DFT results

Task: estimate the r2SCAN ΔSCF on r2SCAN+rVV10 geometries result for a surface Ru atom (bonded to 9 Ru, and to Cl of the adsorbate; 1.2 Å below the adsorbate-free surface's top heavy atom; one of 3 alike) beside reacted Si(nPr)Cl3 (split into C3H7ClSi (on O and Ru) and 2 × Cl (on Ru)) on Ru(0001)-p(2×2)-O (θ = 1/4, hcp sites) (0.99 nm⁻² coverage) (remark: its lab check passed, but had no case like this; other products may be lower).
Answer: core-level Ru 3d5/2 binding energy (from the Fermi level, calibrated to one measured line) 279.69 eV, core-level Ru 3d5/2 binding-energy shift (relative to the substrate's own line) -0.30 eV, initial-state part of the Ru 3d5/2 shift (relative to the substrate's own line) -0.24 eV and final-state (screening) part of the Ru 3d5/2 shift (relative to the substrate's own line) -0.06 eV